Simulation summary

PW91 gives the (001) surface plane of niningerite (magnesium sulphide) (15.5-Å-thick slab) (remark: doubtful: it includes the strain energy of another functional's geometry) a γ_surf of 0.38 J/m^2.
PET-OMat-S (machine-learned potential) gives the (110) surface plane of PbSi5 (lead silicide) [C2/m] (3.9-Å-thick slab) a γ_surf of 0.70 J/m^2.
PW91 gives the (110) surface plane of ordered Hf0.5Zr0.5C [P4/mmm] (9.4-Å-thick slab) (remark: doubtful: it includes the strain energy of another functional's geometry) a γ_surf of 1.76 J/m^2.
rigid-ion Morse (force field) predicts that the (001) surface plane of ordered Zr0.5Ti0.5O2 [C2/m] (14.5-Å-thick slab) has a γ_surf of 1.78 J/m^2.
PET-OMAD-S (machine-learned potential) gives the (010) surface of VNbS4 [Cmmm] (12.4 Å film) a γ_surf of 0.40 J/m^2.
PET-OMAD-S (machine-learned potential) gives the (100) surface plane of Pt3Pd2 intermetallic [C2/m] (12.0-Å-thick slab) a γ_surf of 1.72 J/m^2.
CHGNet 0.3.0 (machine-learned potential) predicts that the (10-10) surface plane of iron monoantimonide (FeSb) [P63/mmc] (6.8-Å-thick slab) has a γ_surf of 0.57 J/m^2.
TPSS predicts that the (10-10) surface plane of wurtzite boron monophosphide [P63mc] (5.5-Å-thick slab) (remark: doubtful: it includes the strain energy of another functional's geometry) has a γ_surf of 1.38 J/m^2.
r2SCAN gives the (010) surface plane of CuGaSSe [Cc] (11.7-Å-thick slab) (remark: doubtful: it includes the strain energy of another functional's geometry) a γ_surf of 0.46 J/m^2.
SevenNet-0+D3(BJ) (machine-learned potential) predicts that the (001) surface plane of ReSTe [F-43m] (15.3-Å-thick slab) has a γ_surf of 0.65 J/m^2.
PBE predicts that the (100) surface plane of HfSnO4 (hafnium tin oxide) [Cmmm] (3.4-Å-thick slab) has a γ_surf of 1.49 J/m^2.
revPBE predicts that the (010) surface plane of yttrium orthoniobate (YNbO4) [P2/c] (10.8-Å-thick slab) (remark: doubtful: it includes the strain energy of another functional's geometry) has a γ_surf of 0.95 J/m^2.
r2SCAN gives the (010) surface plane of ordered NbAs0.5P0.5 [Pc] (4.8-Å-thick slab) (remark: doubtful: it includes the strain energy of another functional's geometry) a γ_surf of 1.74 J/m^2.
LDA gives the (001) surface plane of manganese(II) selenide (MnSe) [Fm-3m] (12.8-Å-thick slab) a γ_surf of 0.47 J/m^2.
PBEsol gives the (010) surface of ScIn2AlN4 [Cm] (5.1 Å film) a γ_surf of 1.63 J/m^2.
LDA gives the (111) surface of fluorite-type CoSi2 [Fm-3m] (6.1 Å film) a γ_surf of 1.73 J/m^2.
PBEsol gives the (110) surface plane of Ti2CN [P4/mmm] (8.5-Å-thick slab) a γ_surf of 1.60 J/m^2.
PBEsol predicts that the (010) surface plane of ordered PtS0.5SeTe0.5 [Cm] (7.6-Å-thick slab) has a γ_surf of 1.04 J/m^2.
In experiments on Pt (Fm-3m), the mean surface energy is 2.28 J/m² (polycrystal). r2SCAN gives the (001) surface plane of face-centered cubic platinum (4.0-Å-thick slab) (remark: doubtful: it includes the strain energy of another functional's geometry) a γ_surf of 2.10 J/m^2.
revPBE predicts that the (10-10) surface plane of WCu5 intermetallic [P6322] (3.9-Å-thick slab) (remark: doubtful: it includes the strain energy of another functional's geometry) has a γ_surf of 1.90 J/m^2.
PET-OMat-S (machine-learned potential) gives the (010) surface plane of ordered W0.5Mo0.5 [Cmmm] (11.1-Å-thick slab) a γ_surf of 3.01 J/m^2.
PBEsol predicts that the (010) surface of HfTiSi2 [P21/m] (3.7 Å film) has a γ_surf of 2.15 J/m^2.
r2SCAN predicts that the (001) surface plane of CoFe intermetallic [P2/c] (8.0-Å-thick slab) (remark: doubtful: it includes the strain energy of another functional's geometry) has a γ_surf of 2.74 J/m^2.
PBE gives the (100) surface plane of PtPdSi2 (platinum palladium silicide) [Pmn21] (5.3-Å-thick slab) a γ_surf of 1.34 J/m^2.